Calculated properties

Pd2In (P63/mmc) / DFT-r2SCAN / energy above the convex hull of competing phases 28 meV per atom / DOS(EF) 0.31 per eV per atom
NH4Cl3 (#160) / rev-vdW-DF2 / energy above the convex hull of competing phases 17 meV per atom
uranyl chloride (#12) / r²SCAN+U / energy above the convex hull of competing phases 30 meV per atom
sodium copper selenide NaCuSe (#129) / DFT-PBE / energy above the convex hull of competing phases 43 meV per atom